Simulation summary

Formula; Symmetry; Functional; Result
Na2CaCoCl6; R3; r2SCAN+U; magnetisation 0.15 T
Ba₂UBe₂P₄; #12; r2SCAN meta-GGA; "magnetisation 0.11 T; spin polarisation at Fermi level 79 %"
Cr₂TiSe₄; #12; r2SCAN meta-GGA; "magnetisation 0.66 T; spin polarisation at Fermi level 100 %"
Np2Be4AlSi3; P-4m2; r2SCAN meta-GGA; "magnetisation 0.66 T; spin polarisation at Fermi level 19 %"
Bi₂CuMnS₅; #36; r2SCAN meta-GGA; "magnetisation 0.23 T; spin polarisation at Fermi level 100 %"
MgV3O(PO4)3; P21; r2SCAN+U; magnetisation 0.29 T
CeCr(PO₄)₂; #147; r2SCAN+U; magnetisation 0.16 T
Cr₂VTe₄; #8; r2SCAN meta-GGA; "magnetisation 0.60 T; spin polarisation at Fermi level 97 %"